First-principles data

C<sub>6</sub>H<sub>4</sub>ClN<sub>3</sub> (No. 43) was studied in rVV10, where its calculated E<sub>g</sub> equals 2.93 eV.